Within optB88-vdW, TaCuGeSi [P4/nmm] is found to have a mean atomic volume of 15.0 Å³ per atom.

Within HSE06, BaZnSbH [P3m1, #156] is found to have a calculated band gap of 1.67 eV.